Simulation summary

[r2SCAN meta-GGA] single H substituting for one O in amorphous In–Ga oxide of composition In:Ga = 2:1, charge +1, with H bonded to Ga at 1.57 Å, In at 2.19 Å, In at 2.32 Å, and 2.40 Å from the nearest O (remark: a learned potential made the glass; this method's wavenumbers just missed their lab check): highest hydrogen mode frequency, harmonic = 1917 1/cm, Bader charge on H = -0.45 e
[r2SCAN meta-GGA] H_O (one H on an O site) in amorphous In-Ga-Zn oxide with In:Ga:Zn = 1:1:2, charge -1, with H bonded to Zn at 1.68 Å, In at 1.91 Å, and 2.59 Å from the nearest O (remark: a learned potential made the glass; this method's wavenumbers just missed their lab check): highest hydrogen mode frequency, harmonic = 1553 1/cm, Bader charge on H = -0.47 e